LC-ωPBE-D3(BJ)/SMD//B3LYP-D4 run on H₃PO₄-mediated Si–O bond scission in the SiO₂ model cluster Si(OH)₂F-OSiH₃ in water, plus 3 explicit H2O, etchant conc. 1 M, proceeding associatively (remark: this method missed its lab check; the change with temperature is unreliable) finished: log10 of the Eyring rate per bond in s⁻¹ (80 °C, 1 mol/L of etchant) = 0.8, log10 of the Eyring rate per bond in s⁻¹ (160 °C, 1 mol/L of etchant) = 1.0
DLPNO-CCSD(T)/CBS//B3LYP-D4 plus ωB97M-V/SMD solvation run on HF-induced rupture of the Si–Si bond in the model silicon cluster Si(OH)₃-SiH₃ in water with HCl present, associative mechanism, 3 additional explicit waters, preformed etchant complex at 1 mol/L (remark: this method missed its lab check; the change with temperature is unreliable) finished: log10 of the Eyring rate per bond in s⁻¹ (80 °C, 1 mol/L of preassociated etchant) = -2.5